First-principles data

## Cl3 F12 In2 P3 (R3, no. 146)
r²SCAN+rVV10 results
density: 2.77 g/cm3
energy above the convex hull of competing phases: 121 meV/atom
cohesive energy (E_coh): 3.79 eV atom⁻¹

## As1 Cd1 Ga1 Se1 (P3m1, no. 156)
r2SCAN meta-GGA results
compression modulus: 60 GPa